formula, case, theory, remark, result
Hf₂Si₂O₅N₂ with an amorphous structure, "reaction Hf-O + H2 → Hf-H + H-O of one molecule with one Hf-O bond, for one 2.21 Å Hf–O bond chosen for its low-energy transition state, attacked Hf coordinated by 6 O, leaving O by 3 Hf, Hf–O–Hf angles 99° and 137° to that bond", PBE0-D3(BJ) on r2SCAN+rVV10 geometries, a learned potential made the glass; the attacked bond doesn't fully break, calculated supercell band gap at Γ in the product state 4.97 eV
amorphous InGaZnO4, "reaction Zn-O + HCl → Zn-Cl + H-O of one molecule with one Zn-O bond, at one 1.92 Å bond picked for a low transition state, with the attacked Zn bonded to 4 O, and the leaving O to 2 Ga and 1 Zn at angles of 122° and 123° to the bond", PBE0-D3(BJ) on r2SCAN+rVV10 geometries, a learned potential made the glass, calculated band gap Eg at Γ of the pristine host (no molecule present) 3.34 eV
ZnSnO₃ with an amorphous structure, "reaction Zn-O + H2 → Zn-H + H-O of one molecule with one Zn-O bond, for cleavage of an individual 2 Å Zn–O bond chosen for a low-lying transition state, target Zn bearing 4 O, departing O shared by 1 Zn and 2 Sn at 102° and 117° to that bond", PBE0-D3(BJ) on r2SCAN+rVV10 geometries, a learned potential made the glass; reducing the cations instead may be far more favourable, calculated zone-centre energy gap of the cell at the reaction's saddle point 2.93 eV; calculated supercell band gap at Γ in the product state 2.60 eV
Si₄O₅N₂ with an amorphous structure, "reaction Si-N + HBr → Si-Br + H-N of one molecule with one Si-N bond, for one 1.62 Å Si–N bond chosen for its low-energy transition state, attacked Si coordinated by 4 N, leaving N by 2 Si, Si–N–Si angle 142°", PBE0-D3(BJ) on r2SCAN+rVV10 geometries, a learned potential made the glass; the attacked bond doesn't fully break, calculated supercell band gap at Γ in the product state 6.13 eV
HfSiO₄ with an amorphous structure, "reaction Si-O + H2S → Si-SH + H-O of one molecule with one Si-O bond, one 1.61 Å Si–O bond picked for a low transition state and a low product, attacked Si bonded to 4 O, leaving O bonded to 1 Si and 1 Hf at 137° to the bond", PBE0-D3(BJ) on r2SCAN+rVV10 geometries, a learned potential made the glass; the highest of 2 saddles; the attacked bond doesn't fully break; a higher saddle may lie on the way, calculated zone-centre energy gap of the cell at the reaction's saddle point 5.59 eV